Simulation summary

low-density non-crystalline InGaZnO$_{4}$ (mass density 5.53 g/cm³), In atom (with a share of the trapped electrons; neighbours O at 2.08, 2.27 and 2.52 Å; nearest metal Ga at 2.68 Å; 3.38 Å from the defect) at an O vacancy holding one H (charge -1; as H on metal; the missing O was bonded to 2 In, 1 Ga and 1 Zn; nearest metals Zn at 1.9 Å, Ga at 2.0 Å, In at 2.6 Å, In at 2.8 Å and Ga at 3.2 Å) | r2SCAN ΔSCF (remark: not checked against measurements; a learned potential made the glass; metals trap two of the electrons, and in HSE06 such forms are almost never as stable as charge +1; without the cell's charged background, about 0.2 eV higher per unit of positive charge) | In 3d core-level shift (CLS) from the mean In binding energy in the pristine film -0.35 eV